Calculated properties

* a single Co adatom at an A step (with a square microfacet) of Ag(111): transition-state theory on PBEsol with r2SCAN+rVV10's prefactor (remark: the same calculation in r2SCAN+rVV10 missed its lab check on barriers; the prefactor is assumed, and may be tenfold off) rate per path of descending the step by exchange (25 °C) 2.2e+08 s⁻¹, rate per path of descending the step by exchange (100 °C) 1.4e+09 s⁻¹, rate per path of descending the step by exchange (250 °C) 1.1e+10 s⁻¹, rate per path of descending the step by exchange (400 °C) 3.6e+10 s⁻¹